Calculated properties

Q: What does DFT (r2SCAN) give for the (11-20) facet of trigonal ZnHg2CdS4 (P3m1) (film 6.1 angstroms in thickness)?
A: The surface energy per unit area is 0.33 J m-2.

Task: estimate the MS-PBEl result for the (11-20) facet of trigonal Al2YbSi2 (P-3m1) (film 4.1 angstroms in thickness) (remark: doubtful: it includes the strain energy of another functional's geometry).
Answer: surface energy per unit area 0.96 J m-2

Q: What does DFT-PBEsol give for the (11-20) facet of rhombohedral Ni5Fe3 (R3m) (film 6.2 angstroms in thickness)?
A: The surface energy per unit area is 2.65 J m-2.

Q: What does SCAN give for the (10-10) facet of trigonal SrBa2S3 (P-3m1) (film 11.4 angstroms in thickness) (remark: doubtful: it includes the strain energy of another functional's geometry)?
A: The surface energy per unit area is 1.02 J m-2.

Q: What does hybrid DFT (HSE06) give for the (100) facet of tetragonal CuRh3 (I4/mmm) (film 5.6 angstroms in thickness) (remark: doubtful: it includes the strain energy of another functional's geometry)?
A: The surface energy per unit area is 2.19 J m-2.

Task: estimate the DFT-PBEsol result for the (110) facet of tetragonal In2CoSc3 (P4/mmm) (film 4.5 angstroms in thickness).
Answer: surface energy per unit area 1.22 J m-2

Task: estimate the r2SCAN+SOC result for the (010) facet of orthorhombic AlRu3Sc2 (Cmmm) (film 13.1 angstroms in thickness).
Answer: surface energy per unit area 2.02 J m-2

Task: estimate the r2SCAN+SOC result for the (100) facet of monoclinic Mo2Nb6Ta (C2/m) (film 9.7 angstroms in thickness) (remark: doubtful: it includes the strain energy of another functional's geometry).
Answer: surface energy per unit area 2.94 J m-2